{"compound": "Cu₄PdHf", "space_group": "F4̄3m", "method": "DFT-r2SCAN", "ε2^inter(3 eV)": 13, "ε2^inter(5 eV)": 8.9}